Computed values

Compound, Space group, Case, Theory, Remark, Result
amorphous 10:1:1 indium-gallium-zinc oxide, -, "Ga atom (bonded to 4 O at 1.80 to 1.87 Å), defect-free, quenched sample 6", LAK on r2SCAN geometries, such values missed their lab check; a learned potential made the glass, gallium-71 quadrupolar coupling C_Q 15.4 MHz
pristine Ta(110), -, "ordered monolayer of the carboxylic acid C7H5F9O2 (R-COOH → RCOO* + ½ H2, R = 1H,1H,2H,2H-perfluorohexyl), 3.26 molecules per nm², 1 per cell", BEEF-vdW on rev-vdW-DF2 geometries, not checked against measurements, work function of the unfunctionalized surface 5.00 eV
"elementary step HCHO* ⟶ HCO* + H* on a Ru(0001) surface precovered with 1,5-cyclooctadiene at 1.3 nm⁻²", -, "1.59 nm² cell, cod: 1,5-cyclooctadiene", harmonic transition-state theory on optB88-vdW//rev-vdW-DF2, the same calculation in rev-vdW-DF2 missed its lab check on clean surfaces' barriers; any barrier to entering the layer is left out, "log10 of the reactive sticking probability at 300 °C, assuming no blocking by the layer 0.0"
interstitial H near the interface of SiO2 on GaN(1-100), -, "2.1 Å into the amorphous SiO2 from interface 1, bonded to 1 O at charge +1, bonded to 1 Ga at charge -1", DFT-HSE06, "one site in one model; one charge is only metastable; the H stays a proton, with its electrons on the stack's own atoms; its depth differs with its charge; this method missed its lab check", (0/-1) charge transition level above the VBM of GaN 3.37 eV; CTL (0/-1) depth below the GaN CBM -0.16 eV; (0/-1) charge transition level above the VBM of amorphous SiO₂ 4.33 eV; energy from the 0/-1 transition level up to the amorphous SiO₂ CBM 3.14 eV
F-terminated amorphous HfO₂ (6.7 F nm⁻²), -, "surface Hf atom (bonded to 5 O and F, and to O of the adsorbate; 3.3 Å below the adsorbate-free surface's top heavy atom) beside reacted HCOOH (split into CHO2 (on Hf) and H (on O)), coverage 0.84 per nm²", PBEsol ΔSCF on r2SCAN+rVV10 geometries, "its lab check passed, but had no case like this; one small patch, and a learned potential made the glass; the surface is metastable, as it has a lower form; its calibration, in a metal, may not carry over; other products may be lower; less sure for a transition metal in a compound", "Hf 4f7/2 binding energy (referenced to the vacuum level of the adsorbate-free surface, calibrated to one measured line) 22.15 eV"
amorphous InGaO_x (In/Ga = 2/1), -, "O atom (bonded to 3 In and 1 Ga; 3.41 Å from the defect) at an O vacancy (charge +2; the missing O was bonded to 4 In; nearest metals In at 2.3 Å, In at 2.3 Å, In at 2.5 Å, In at 2.7 Å and Ga at 3.8 Å)", LAK on r2SCAN geometries, such values missed their lab check; a learned potential made the glass, oxygen-17 quadrupolar coupling C_Q -1.42 MHz
amorphous In-Ga-Zn oxide (In:Ga:Zn = 1:1:2), -, "Ga atom (bonded to 4 O; 3.73 Å from the defect) at an O vacancy with one H 3.7 Å away (charge -1; as H on metal; the missing O was bonded to 2 Ga and 1 Zn; the metals nearest to the vacant site are Zn at 1.4 Å, In at 1.9 Å, Zn at 2.3 Å, Ga at 3.0 Å and Zn at 3.3 Å)", LAK on r2SCAN geometries, "such values missed their lab check; a learned potential made the glass; metals trap two of the electrons, and in HSE06 such forms are almost never as stable as charge +1", gallium-71 quadrupolar coupling C_Q -10.8 MHz
α-Al₂O₃(0001) covered by 15.3 bridging OH groups per nm², -, "one impact of a neutral 50 eV Ar atom, incident along the normal, on a line that passes 1.44 Å from H 0.8 Å above the top and 0.95 Å from O at the top, slab at 0 K", r2SCAN molecular dynamics, "not checked against measurements; the total energy wasn't well conserved; one trajectory, not a mean", kinetic energy of the reflected argon atom 3.03 eV; E_out/E_in for reflected Ar 6.1 %
hexagonal La2O3, P-3m1, "Sr on La's site next to Y on La's site, charge 0, spin 1/2, about C1 symmetry, nucleus: Y with 6 O at 2.21 to 2.47 Å, part of the defect, 2.42 Å from the atom with the most spin", DFT-HSE06, "a lower, rearranged state exists", spin density integrated over the atom's Voronoi cell -0.015 electrons; site-projected net spin of s character (PAW sphere) -0.002 electrons; integrated p spin density inside the atomic PAW sphere -0.007 electrons; d contribution to the site's PAW-sphere spin magnetisation -0.015 electrons; f-projected spin magnetization within the atom's PAW sphere 0.001 electrons
wurtzite GaN, P63mc, "P on N's site next to P on N's site, charge +2, Cs symmetry, local vibrational mode: the highest of 4, mainly a stretch of Ga-P, in a phonon gap", DFT-r2SCAN, "its lab check passed, but had no case like this", harmonic wavenumber 480 cm⁻¹
interstitial K in amorphous W₃₆Si₁₄N₅₀, -, "relaxed from the largest voids, mean over sites", DFT-r2SCAN, a learned potential made the glass, "Bader charge of K at its equilibrium site 0.77 e; volume enclosed by the zero-flux surfaces around K at its equilibrium site 15.7 Å^3; K magmom, relaxed site 0 μ_B; shortest K–X distance (X = any atom), relaxed geometry 2.46 Å"
"BAs:Ge (F-43m, N_Ge = 5.7×10²⁰ cm⁻³, 1.56% of B sites)", -, "periodic array of neutral dopants, at the undoped r2SCAN lattice, no spin-orbit coupling", DFT-r2SCAN, the same calculation in HSE06 missed its lab check, optical mass for the same number of electrons added to the frozen bands of the undoped host 0.330 mₑ; rigid-band unscreened plasma energy of the pristine host at equal electron density 1.54 eV
TiSi, "Pnma, No. 62", "unsupported nanowire of diameter 1.36 nm with its axis along [010], made, 36 atoms per repeat, as Ti18Si18, 300 K, current along the wire, by projection on atomic spheres", DFT-r2SCAN, "magnetic here, unlike the bulk, perhaps spuriously; functionals differ widely on its moments; another spin state competes", proportion of the total ballistic conductance G_bal on atoms with reduced coordination 66.0 %
substitutional Zn at the Ru site 4.2 Å below the Al/Ru-terminated RuAl(110) surface, -, -, RPBE on rescaled rev-vdW-DF2 geometries, the same calculation in rev-vdW-DF2 missed its lab check on pure metals, substitutional energy of Zn at the Ru site (μ_Zn and μ_Ru from the pure solids) 0.58 eV
reactant complex of the gas-phase ligand exchange Mo(CH2CHCH2)Cp(CO)2 + Al(CH3)2Cl → MoCpCl(CO)2 + Al(CH2CHCH2)(CH3)2, -, singlet, ωB97X-D3(BJ), -, d(Mo–C) for the bond broken by the reaction 2.19 Å; bond order (Mayer) of the Mo–C bond broken on going from reactants to products 1.97; d(Al–Cl) for the bond broken by the reaction 2.17 Å; bond order (Mayer) of the Al–Cl bond broken on going from reactants to products 0.95; d(Mo–Cl) for the bond formed by the reaction 4.29 Å; MBO of the Mo–Cl bond that forms in the reaction 0.00
clean GaP(110), -, "etch step CHF3(g) → CHF2 (on 1 P) + F (on 1 Ga) (CHF3 breaking its C-F bond), 1.25 nm² cell", transition-state theory on ωB97M-V//r2SCAN+rVV10, not checked against measurements, "common logarithm of the reaction frequency per free site in s⁻¹ at 25 °C, gas supplied at 1 Torr -18.1; common logarithm of the reaction frequency per free site in s⁻¹ at 250 °C, gas supplied at 1 Torr -9.7; common logarithm of the reaction frequency per free site in s⁻¹ at 600 °C, gas supplied at 1 Torr -4.9; log10(k/s⁻¹) from the adsorbed state at 25 °C -13.1; log10(k/s⁻¹) from the adsorbed state at 250 °C -2.6; log10(k/s⁻¹) from the adsorbed state at 600 °C 3.1"
gas-phase dissociative electron attachment e⁻ + CoCp(CO)(OH2) → Co(CO)(OH2) + Cp⁻, -, -, PBE0-D3(BJ)//ωB97X-D3(BJ), not checked against measurements; a ground state's spin is unsure, thermodynamic threshold (T = 0 K) 1.31 eV
HCOOH* → COOH* + H* on Mo(110) already carrying 2.7 × 10¹⁴ N(CH₃)₂/cm², -, 1.12 nm² cell, harmonic transition-state theory on RPBE//rev-vdW-DF2, any barrier to entering the layer is left out, "log10 of the reactive sticking probability at 300 °C, assuming no blocking by the layer -1.7"
"dissociation of adsorbed N(CH₃)₂ into adsorbed CH₃NCH₂ and H on the C-covered, Al-terminated Al₃Ti(110) surface (11.4 C nm⁻²)", -, 1.4 nm² cell, optB88-vdW//rev-vdW-DF2, not checked against measurements; the surface itself rearranges; an adsorbed state may be short-lived; may include a further rebuilding of the surface, Δ_rE for separately adsorbed species 0.37 eV
bare Al(111), -, "C atom (in C3H9Pt; bonded to 3 H and Pt; C-Pt 2.13 Å; one of 2 alike) of reacted Pt(MeCp)Me3 (split into C3H9Pt (on Al) and C6H7 (on Al)), coverage 0.91 per nm²", r2SCAN on r2SCAN+rVV10 geometries, other products may be lower, "C Bader charge (ground state) -0.18 e; QTAIM charge of C in the presence of the core hole, including the hole's charge -1.11 e; Bader electrons gained by the adsorbate upon core-hole creation (overestimates the charge transfer) 0.59"
polar o-Hf₀.₇₅Zr₀.₂₅O₂ with 12.5% of the cations replaced by Ga and 3.12% of the O sites left vacant as compensation, -, "stress-free, one quasi-random Hf21Zr7Ga4O62 cell, uniform polarization reversal with oxygen crossing the cation planes, through Pbcm", HSE06 on r2SCAN+rVV10 geometries, includes an atom's hop to another site, computed band-gap energy (at the transition state) 5.2 eV
HfZrO₄, "Pc, No. 7", "W-Si pair (WHf–SiHf), polar orthorhombic phase, Hf and Zr in alternate (001) planes, charge 0, spin 1, about C1 symmetry, nucleus: Si with 4 O at 1.65 to 1.70 Å, part of the defect, 4.15 Å from the atom with the most spin", DFT-HSE06, the isotropic part lacks core polarization, smallest-magnitude principal value of the ²⁹Si hyperfine tensor -0.17 MHz; ²⁹Si hyperfine parameter A_2 (principal values ordered by magnitude) -0.22 MHz; largest-magnitude principal component of A(²⁹Si) -0.96 MHz
amorphous Ga-Zn oxide (Ga:Zn = 1:1), -, "O atom (bonded to 1 Ga and 2 Zn; 3.46 Å from the defect) at interstitial H (charge -1; as H on metal; nearest metals Ga at 1.5 Å, Zn at 2.8 Å, Zn at 2.9 Å, Ga at 3.1 Å and Ga at 3.2 Å)", DFT-r2SCAN, "not checked against measurements; a learned potential made the glass; usually not the lowest form at this charge; without the cell's charged background, about 0.2 eV higher per unit of positive charge; with the core hole its sign may differ", initial-state oxygen 1s core-electron binding energy minus its mean value in the film without defects -0.46 eV; change in the atom's initial-state O 1s binding energy on introducing the defect -0.39 eV
MgZnO₂, "Pmc2₁, No. 26", "Ba substitutional on Zn (BaZn), an ordered alloy", r2SCAN with HSE06 band edges + a polaron self-interaction correction, the host's gap may be too narrow, (+/0) defect level above the top of the valence band 0.63 eV; donor ionization energy (+/0) 3.23 eV